Calculations on NiZn2As2Br2 [P-3m1] with r2SCAN+rVV10 yield a density ρ of 5.41 g/cm³, a cohesive energy Ec of 2.90 eV/atom and a Fermi-level density of states of 0.229 per eV per atom.

With r2SCAN+rVV10, we obtain for AsGePZn [I2₁2₁2₁, No. 24] a net spin moment of 0.0 Bohr magnetons per atom.

With r2SCAN+DMFT at 600 K with a fixed double counting, we obtain for tantalum iron aluminum silicide (Ta₂Fe₄AlSi) [P4/mmm, No. 123] (double counting: fixed, bands: r2scan, kelvin: 600) a proportion of states on the magnetic ions at the poorer edge of the DMFT band gap, defined as 0 if the gap is absent or set by a broad band of 0.00 %.

Calculations on CrZr2AsSe4 [C2/m] with r2SCAN+rVV10 (remark: the magnetic order is undecided) yield a maximum on-site magnetic moment of 2.87 Bohr magnetons, a magnetisation μ0M of 0.00 T, an absolute DOS spin polarization at EF of 0.00 % and an energy gain of the FM state over the most stable alternative spin configuration of -3 meV per magnetic atom.